Simulation summary

(11-20)-oriented Sc2TeSe surface [P-6m2], 7.7 Å film by DFT (r2SCAN) => calculated band gap 0.00 eV
silver aluminium selenide (AgAlSe2) [Pna2_1] by r2SCAN+SOC => hole eff. mass (directional harmonic avg.) 0.498 mₑ
LiZnCl3 [C2/m], neutral Zn monovacancy, 30-atom cell, from the pure elements by r2SCAN+D3(BJ) => formation energy E_f 5.86 eV
(11-20)-oriented InCdTiCl6 surface [P312], 9.9 Å film by PET-OMat-S (machine-learned potential) => surface energy per unit area 0.12 J m⁻²
Zr6TiBi2 [P-62m], Hf substitutional on Zr (14-fold site), 16.7% Hf by hybrid DFT (HSE06) => N(E) within ~0.4 eV of EF 0.519 states/eV per atom
MgSnO2 [Pmm2], free-standing 2D crystal, 1 layer by DFT (LDA) => energy of cleavage 0.29 J m⁻²
(100)-oriented Sc4RuCo surface [I422], 15.6 Å film by DFT (r2SCAN) => calculated band gap 0.00 eV
disodium chromate (Na2CrO4) [I-42m] by DFT-PBEsol => Voigt–Reuss–Hill shear modulus 7.37 GPa, Young's modulus (Voigt–Reuss–Hill average) 20.29 GPa, C11 41.26 GPa, C12 22.00 GPa, C13 23.03 GPa
Cd4STe3 [Pmm2], Sb substitutional on Te (site 2 of 2), 1 in 12 by r2SCAN+rVV10 (remark: doubtful) => substitutional energy 1.76 eV
Sr8MgIn2 [Immm] by N12 => N(E) within ~0.4 eV of EF 0.926 states/eV per atom
ThTi2O6 [C2/m] by DFT (r2SCAN) => ε∞ (isotropic average) 5.052, long-wavelength refractive index n∞ averaged over polarisation directions 2.248
SrSe3 [P-42_1m] by DFT (r2SCAN) => me* 0.63 mₑ
(10-10)-oriented HfCuZn surface [P-62m], 17.5 Å film by BLYP => N(E) within ~0.2 eV of EF 0.799 states/eV per atom
PdPt3Ge2 [Pmc21], (110) surface, 9.9 Å film by DFT (r2SCAN) => mean nearest-neighbour (NN) spacing 2.438 angstrom, film thickness (nucleus to nucleus) 8.829 angstrom, smallest interatomic separation 2.358 angstrom
Ca2Pd3Pt3Al4 [Cmmm] by TPSS (remark: doubtful: it includes the strain energy of another functional's geometry) => mixing enthalpy with respect to P6/mmm CaPt3Al2 and P6/mmm CaPd3Al2 -9.842 meV/atom
FrK2Ag3Bi2 [R-3m] by DD-r2SCANH => calculated band gap 1.69 eV